[hybrid DFT (HSE06)] zinc-blende ZnS, N at the S position (N_S), net spin 1 μB at charge +2 and 0 μB at charge +1 (remark: it has rearranged away from the named sites; such values missed their lab check): effective phonon energy ħΩ in charge state +2, along the +2/+1 configuration coordinate = 14 meV, Franck–Condon energy E_FC in final charge state +1, from the ground-state geometry of initial charge state +2 = 1.03 eV, S (q = +1, from the q = +2 geometry) = 41, effective phonon energy ħΩ in charge state +1, along the +2/+1 configuration coordinate = 24 meV, photoluminescence linewidth at 0 K for recombination of a conduction-band electron with the defect in charge state +2 = 0.21 eV
[rev-vdW-DF2//r2SCAN+rVV10] Co(0001) slab, initially bare, with Cl surface coverage of 14.3 atoms per square nanometre, reaction HCl(g) → Cl(surface) + 1/2 H2(g), 0.63 nm² cell (remark: r2SCAN+rVV10 missed its lab check; a rebuilt layer, which a real surface needn't reach): mean reaction energy between zero coverage and this coverage = -0.66 eV
[HSE06-D3(BJ)//r2SCAN+rVV10] otherwise uncovered germanium (001) surface with 2×1 periodicity, reaction Cl* + H* → HCl(g) (recombinative desorption) at facing atoms of two dimer rows (Ge-Cl and Sn-H), 2.56 nm² cell (remark: r2SCAN+rVV10 missed its lab check on barriers): energy barrier = 1.12 eV, reverse activation barrier measured from the adsorbed final state = 0.32 eV, overall energy barrier including desorption (largest rise from any state to a later one) = 1.18 eV
[rev-vdW-DF2] reaction NiCp2* → Ni(Cp)* + (Cp)* on Ni/Si-terminated NiSi(111) precovered with 7.8 Ni per nm², 1.54 nm² cell: stretched Ni-C bond length in the TS geometry (bond breaking) = 2.31 angstrom, TS imaginary mode frequency with a frozen slab (absolute value) = 71 cm^-1, Q_ads^TS (Bader, net) = -0.51 e, zero-point vibrational energy correction to the forward reaction barrier = -0.01 eV
[ωB97M-V/SMD//B3LYP-D4] NH₄⁺-assisted cleavage by F⁻ of the Si–O bond in a Si(OSiH₃)₃-OSiH₃ cluster representing SiO₂ in water, 3 further explicit waters, etchant at 1 mol/L, its parts already together, associative path (remark: this method missed its lab check): contribution of the gas-phase electronic energy to Δ‡G at T = 25 °C = -22.2 kJ/mol, contribution of implicit solvation to the free energy of activation at 25 °C = 21.3 kJ/mol, ΔZPE term of the free-energy barrier ΔG‡ at 25 °C = 11.1 kJ/mol, ΔH_therm contribution to ΔG‡(25 °C) = -4.2 kJ/mol, entropic contribution (−TΔS‡) to the Gibbs free energy of activation at 25 °C = 72.3 kJ/mol
[PBEsol on r2SCAN geometries] α-cristobalite SiO2(101) with 4.9 F per nm², then modified (O replaced by 2 F: 3.7 per nm²), recoil ejection of OSiF3 from the surface, kick along the outward normal to the group OSiF3 as a whole, which has 1 O-Si bond to the surface and whose O lies 2.54 Å below the highest atom, 1.63 nm² cell at 0 K (remark: not checked against measurements): ΔE for removal of neutral OSiF₃ to infinity (all atoms frozen) = 6.48 eV
[PBEsol on r2SCAN geometries] NbN (space group P-6m2), Be on Nb's site (remark: not checked against measurements): solution energy of Be relative to bulk Be and bulk Nb = 3.42 eV
[transition-state theory on PBEsol with r2SCAN+rVV10's prefactor] a single W adatom on Ru(0001) with Pt in a quarter of its top layer (remark: not checked against measurements; the added element's arrangement is assumed): k_hop per path along the easiest direction (T = 25 °C) = 4.2e-10 s⁻¹, k_hop per path along the easiest direction (T = 100 °C) = 9.6e-06 s⁻¹, k_hop per path along the easiest direction (T = 250 °C) = 0.89 s⁻¹, k_hop per path along the easiest direction (T = 400 °C) = 500 s⁻¹